We ran r2SCAN+rVV10 on barium bismuth oxide (Ba3Bi2O) (Cmcm) and found that its electrons per atom (filled shells, O 2p) is 5.2 and its band centre from the Fermi level (filled shells, O 2p) is -2.97 eV.
When Y4RhTeSe2 (P2/m) is calculated with r2SCAN+rVV10, the electrons per atom (filled shells, Te 5p) is 4.5, the band centre from the Fermi level (filled shells, Te 5p) is -4.30 eV, the electrons per atom (filled shells, Se 4p) is 4.7 and the band centre from the Fermi level (filled shells, Se 4p) is -4.54 eV.
We ran r2SCAN+rVV10 on potassium yttrium protactinium sulfide (K4Y3PaS8) (R-3m) and found that its electrons per atom (filled shells, K 3p) is 6.0, its band centre from the Fermi level (filled shells, K 3p) is -15.51 eV, its electrons per atom (filled shells, Y 4d) is 1.8, its electrons per atom (filled shells, Pa 6d) is 2.4, its electrons per atom (filled shells, Pa 5f) is 1.9 and its band centre from the Fermi level (filled shells, Pa 5f) is -1.56 eV.
We ran r²SCAN on intermetallic La4RuRh (C2/c) and found that its electrons per atom (filled shells, Rh 4d) is 8.3 and its band centre from the Fermi level (filled shells, Rh 4d) is -2.78 eV.